Within r²SCAN+U, cubic BaCu<sub>3</sub>Ti<sub>4</sub>O<sub>12</sub> (Im-3, No. 204) is found to have a highest NQR transition frequency for O of 0.711 MHz.
rhombohedral LiYSeS (R3m, No. 160) was studied in DFT-r2SCAN, where its energy offset between the first and second valence bands equals 0.00 eV.
orthorhombic Ru<sub>5</sub>CuAl<sub>6</sub> (Immm, No. 71) was studied in DFT-r2SCAN, where its stiffness matrix element C<sub>44</sub> equals 131 GPa, its stiffness matrix element C<sub>55</sub> equals 114 GPa and its stiffness matrix element C<sub>66</sub> equals 116 GPa.
trigonal Hf<sub>3</sub>TiCr<sub>8</sub> (P3m1, No. 156) was studied in DFT-r2SCAN, where its max. atomic-sphere spin moment m<sub>s</sub> equals 1.38 Bohr magnetons.
CaMgSi (P21/m) was studied in DFT-r2SCAN, where its K/μ equals 1.17, its compressional wave velocity equals 7.13 km/s, its transverse speed of sound equals 4.51 km/s, its Debye sound velocity v<sub>D</sub> equals 4.96 km/s, its Debye temperature T<sub>D</sub> equals 521 K and its minimum lattice thermal conductivity κ<sub>min</sub> equals 1.1 W/(m K).
Within DFT-r2SCAN, LaRhSi (P21/c) is found to have a σ<sub>abs</sub>/V for a small spherical nanoparticle in water at λ = 400–700 nm of 13 μm²/μm³ and a σ<sub>abs</sub>/V for a small spherical nanoparticle in water at λ = 700–1350 nm of 4.7 μm²/μm³.
Within r²SCAN with spin–orbit coupling, monoclinic BaAl<sub>2</sub>Ge<sub>2</sub>O<sub>8</sub> (P2<sub>1</sub>/c, No. 14) is found to have a spin-splitting energy ΔE (VB) of 0.00 meV, a VB spin-splitting coefficient α of 0.00 eV Å, a magnitude of the conduction-band spin splitting of 0.00 meV and a spin-splitting coefficient α<sub>CB</sub> of 0.00 eV Å.
CeRhGe (Pnma) was studied in DFT-r2SCAN, where its mean net atomic charge of Ce from Bader analysis equals 1.41 e, its mean net atomic charge of Rh from Bader analysis equals -0.99 e and its mean net atomic charge of Ge from Bader analysis equals -0.42 e.
Within DFT-r2SCAN, orthorhombic ScMg<sub>3</sub>Rh<sub>3</sub> (Cmmm, No. 65) is found to have a σ<sub>abs</sub>/V for a small spherical nanoparticle in water at λ = 400–700 nm of 20 μm²/μm³ and a σ<sub>abs</sub>/V for a small spherical nanoparticle in water at λ = 700–1350 nm of 7.5 μm²/μm³.
Within DFT-r2SCAN, orthorhombic Ca<sub>4</sub>Ga<sub>3</sub>Si (Pmm2, No. 25) is found to have a shear modulus μ of 29.0 GPa, a modulus of elasticity of 71.4 GPa, a Poisson's ratio ν of 0.23, a ρ of 3.21 g cm⁻³, a K of 43.7 GPa and a universal elastic anisotropy (A<sub>U</sub>) of 0.37.
Within DFT-r2SCAN, orthorhombic Sc<sub>2</sub>MgZr<sub>3</sub> (Cmcm, No. 63) is found to have a ⟨V<sub>Bader</sub>⟩(Sc) of 16.4 Å³, a ⟨V<sub>Bader</sub>⟩(Mg) of 12.9 Å³ and a ⟨V<sub>Bader</sub>⟩(Zr) of 32.0 Å³.
tetragonal NaAcO<sub>2</sub> (I4<sub>1</sub>/amd, No. 141) was studied in DFT-r2SCAN, where its mean atomic volume equals 18.3 Å^3/atom.
Within DFT-r2SCAN, monoclinic V<sub>4</sub>CrAl (C2/m, No. 12) is found to have a magnetization M of 0.00 Bohr magnetons per atom.
tetragonal Sr<sub>2</sub>Ir<sub>3</sub>AuSb<sub>4</sub> (P-4m2, No. 115) was studied in DFT-r2SCAN, where its EFG V<sub>zz</sub> (Sr) equals -1.17 ×10²¹ V/m², its asymmetry parameter η of the Sr EFG tensor equals 0.16, its Sr NQCC (absolute value) equals 8.65 MHz and its highest NQR transition frequency for Sr equals 1.44 MHz.
Within DFT-r2SCAN, tetragonal LaPd<sub>2</sub>Sn<sub>2</sub> (I4/mmm, No. 139) is found to have an imaginary dielectric function ε<sub>2</sub> (interband only) at 3 eV of 9.0 and an imaginary dielectric function ε<sub>2</sub> (interband only) at 5 eV of 9.1.
Within DFT-r2SCAN, Ti3Ta3Sn2 (R32) is found to have a ⟨V<sub>Bader</sub>⟩(Ti) of 11.8 Å³, a ⟨V<sub>Bader</sub>⟩(Ta) of 20.4 Å³ and a ⟨V<sub>Bader</sub>⟩(Sn) of 24.4 Å³.
Within DFT-r2SCAN, tetragonal YNiRhGe<sub>2</sub> (I-4m2, No. 119) is found to have a number of electrons in occupied 4d states per Y atom of 2.1, a centre of gravity of the occupied Y 4d states with respect to the Fermi energy of -2.80 eV, a number of electrons in occupied 3d states per Ni atom of 8.8, a centre of gravity of the occupied Ni 3d states with respect to the Fermi energy of -2.30 eV, a number of electrons in occupied 4d states per Rh atom of 8.4 and a centre of gravity of the occupied Rh 4d states with respect to the Fermi energy of -3.12 eV.
monoclinic C<sub>10</sub>H<sub>18</sub>O<sub>6</sub> (P2<sub>1</sub>/c, No. 14) was studied in DFT-r2SCAN, where its electronic band gap at the r2SCAN level without SOC equals 5.61 eV.
Within r²SCAN shifted to the HSE06 gap, hexagonal LaHTe (P-6m2, No. 187) is found to have a long-wavelength refractive index of 2.81, an electronic contribution to the dielectric constant of 7.91, a 589 nm refractive index of 3.09, a birefringence in the long-wavelength limit of 0.128, a birefringence (λ = 589 nm) of 0.147 and a threshold energy for direct absorption of 1 per micrometer of 2.90 eV.
cubic Fr<sub>2</sub>TlPdF<sub>6</sub> (Fm-3m, No. 225) was studied in r²SCAN shifted to the HSE06 gap, where its α at 589 nm (direct transitions only) equals 12 per μm and its ideal solar cell efficiency for a 0.5 μm thick absorber with direct absorption only equals 22.9 %.
Within r²SCAN shifted to the HSE06 gap, monoclinic LaAlO<sub>3</sub> (lanthanum aluminum oxide) (C2/c, No. 15) is found to have a n(589 nm) at 11° from the a axis of 1.79, a refractive index along the b axis at 589 nm of 1.85 and a refractive index at 589 nm at 26° to the c axis of 1.88. Experimentally, LaAlO3 (R-3c) has a refractive index of 2 (single crystal, at 611 nm).
Within r²SCAN+U+rVV10, orthorhombic CrVO<sub>2</sub>Cl<sub>2</sub> (Pmm2, No. 25) is found to have a local magnetic moment on Cr of 2.44 Bohr magnetons.
ZrAu3 (Pmmn) was studied in DFT-r2SCAN, where its real part of the dielectric function at 633 nm equals 1.0 and its dielectric loss factor ε″ at 633 nm wavelength equals 18.
triclinic C<sub>14</sub>H<sub>18</sub>N<sub>4</sub>O<sub>12</sub>Zn (P-1, No. 2) was studied in r²SCAN+rVV10, where its EFG V<sub>zz</sub> (Zn) equals -4.52 ×10²¹ V/m², its asymmetry parameter η of the Zn EFG tensor equals 0.43, its Zn NQCC (absolute value) equals 13.3 MHz and its highest NQR transition frequency for Zn equals 3.86 MHz.